Simulation summary

RbCuInF6 (space group P312); rev-vdW-DF2; magnetic moment per atom 0.11 μB per atom
Cs2LiRuC6N6 (space group Fm-3m); HSE12; magnetic moment per atom 0.06 μB per atom
GdAg2In (space group Pm-3m); DFT-r2SCAN; magnetic moment per atom 1.91 μB per atom
MnRu2As (space group P4/mmm), moments aligned ↑↑↓; rVV10; magnetic moment per atom 0.27 μB per atom